Simulation summary

| Formula | Space group | System | Method | Remark | Peak τ-scaled power factor σS²/τ at room temperature [×10¹⁰ W/(m K² s)] | Peak τ-scaled power factor σS²/τ at 600 K [×10¹⁰ W/(m K² s)] | Peak τ-scaled power factor σS²/τ at 900 K [×10¹⁰ W/(m K² s)] |
|---|---|---|---|---|---|---|---|
| PaOBr3 | C2/m | holes | r²SCAN with spin–orbit coupling | - | 7.2 | 12 | 16 |
| InGa7As8 | F-43m | holes | r²SCAN with spin–orbit coupling | The undoped crystal's own electrons and holes change the coefficient by 10 μV/K or more up to 10¹⁸ per cm³ at 900 K, and the second set's often at heavier doping and lower temperature too. Those values hang on the gap, and on giving electrons and holes the same relaxation time. r2SCAN usually makes a gap too narrow. HSE06 gives these bands a gap of 1.00 eV | 8.6 | 30 | 54 |